fluorinated anatase TiO<sub>2</sub>(101) surface bearing 10.3 F per nm², reaction Ti(hfac)3* + F* → Ti vacancy + TiF(hfac)3(g) at a top Ti atom (originally bonded to 4 O and 2 F), simulation cell with a 1.16 nm² cross-section parallel to the surface by HSE06-D3(BJ)//r2SCAN+rVV10 (remark: not checked against measurements; a state may be metastable; crowded by its periodic images; the last uptake includes an O atom's return to its site) => E<sub>des</sub>(etch product) 2.37 eV
clean TiN(100) surface, reaction [C5H9O2]* + MoO2Cl2 → Cl* + [C5H9O2]MoO2Cl* at a full inhibitor layer of pivalic acid (bound by tBuCOOH → C5H9O2* + ½ H2; 3.9 per nm²), cell footprint 1.78 nm² by rev-vdW-DF2//r2SCAN+rVV10 (remark: not checked against measurements; from a constrained structure, not a true saddle; its electronic state is in doubt; the adsorbed precursor is ionized, so this holds only at about one per cell; the reference layer relaxed to a lower form) => activation energy E<sub>a</sub> referenced to the adsorbed state 3.66 eV
SiI<sub>3</sub>OC(CH<sub>3</sub>)(CHC(CH<sub>3</sub>)(O))* on Si-terminated IrSi(011) (b < a < c setting) by rev-vdW-DF2 (remark: this method missed its lab check on binding energies; a lower, chelated state may have been missed) => free energy of adsorption with harmonic vibrational contributions at 200 °C and 10 Pa -0.95 eV, free energy of adsorption with harmonic vibrational contributions at 300 °C and 10 Pa -0.63 eV, free energy of adsorption with harmonic vibrational contributions at 400 °C and 10 Pa -0.30 eV
orthorhombic Ba<sub>3</sub>Hg<sub>10</sub>In (Immm), r2SCAN-optimized geometry with lattice parameters a < b < c by DFT-PBEsol => ballistic conductance per unit area across the (001) plane 0.268 ×10¹⁵ S/m², ballistic conductance per unit area across the (100) plane 0.294 ×10¹⁵ S/m², ballistic conductance per unit area across the (010) plane 0.217 ×10¹⁵ S/m², ballistic conductance per unit area across the (110) plane 0.283 ×10¹⁵ S/m², ballistic conductance per unit area across the (101) plane 0.295 ×10¹⁵ S/m², ballistic conductance per unit area across the (011) plane 0.237 ×10¹⁵ S/m²